Calculated properties

Crystal  Theory  Remark  Result
Fd-3m C(100) on R-3m NaErS2(10-14)  r2SCAN+rVV10  -  work of separation 0.73 J m⁻²; shortest distance across the interface 1.87 Å; interface dipole potential 1.61 eV
ZrSe₂(0001) (P-3m1)/YPtSb(110) (F-43m) junction  r2SCAN+rVV10  -  work of separation 0.86 J m⁻²; shortest distance across the interface 2.63 Å; interface dipole potential 1.51 eV
WSi₂(001) (I4/mmm)/PdSe₂(001) (Pbca) junction  r2SCAN+rVV10  this method failed a lab check: work of separation  work of separation 1.44 J m⁻²
Si₃N₄(10-10) (P31c)/LaAlO₃(110) (Pm-3m) junction  r2SCAN+rVV10  -  work of separation 3.30 J m⁻²; shortest distance across the interface 1.65 Å; interface dipole potential 3.27 eV